amorphous gallium-zinc oxide (1:2 Ga:Zn), O atom (bonded to 1 Ga and 3 Zn; 3.28 Å from the defect) at an O vacancy (charge +2; the missing O was bonded to 1 Ga and 3 Zn; nearest metals Ga at 2.1 Å, Zn at 2.3 Å, Zn at 2.4 Å, Zn at 2.5 Å and Zn at 3.2 Å)
functional: LAK on r2SCAN geometries
remark: such values missed their lab check; a learned potential made the glass
nuclear quadrupole coupling constant C_Q of ¹⁷O: -3.51 MHz